{"formula": "CuLuSrTe3", "sg": "Cmcm, no. 63", "xc": "r2SCAN+rVV10 with independent particles and HSE06's gap, where absorption reaches 1 per μm", "remark": "by direct transitions alone, 0.74 eV above the indirect gap", "photon energy at α = 1 × 10⁴ cm⁻¹ [eV]": 1.99}
{"formula": "Sr3RuC4N4", "sg": "Cm, no. 8", "xc": "PBEsol, harmonic", "lowest non-acoustic phonon frequency at Γ using the PBEsol functional (negative values denote imaginary modes) [cm-1]": 52, "PBEsol maximum zone-center phonon frequency without the nonanalytic term [cm-1]": 1860, "lowest phonon frequency at cell-doubling q-points (PBEsol, negative if imaginary) [cm-1]": -47, "GGA-PBEsol frequency of the leading phonon instability (negative, 0 if absent) [cm-1]": -47, "highest phonon frequency calculated with PBEsol [cm-1]": 1895}